Calculated properties

| compound | functional | result |
|---|---|---|
| 70 nm grain size Cu–0.13% In with Σ5(310) CSL boundaries | PBE segregation energy in McLean's isotherm | solute concentration in the bulk of the grains 0.000 at% |
| Ag with 0.2% Bi, 80 nm grains and Σ5(100) twist boundaries | PBE segregation energy in McLean's isotherm | solute concentration in the bulk of the grains 0.183 at% |
| Cu with 0.15% Y, 90 nm grains and Σ5(310) boundaries | PBE segregation energy in McLean's isotherm | solute concentration in the bulk of the grains 0.022 at% |
| 200 nm grain size Cu–0.11% Zr with Σ5(310) CSL boundaries | PBE with saddles | solute concentration in the bulk of the grains 0.053 at%; E_seg -1.63 eV; log10 lifetime (h) 6.40 |
| 200 nm grain size Al–0.3% Ca with Σ5(310) CSL boundaries | PBE segregation energy in McLean's isotherm | solute concentration in the bulk of the grains 0.236 at% |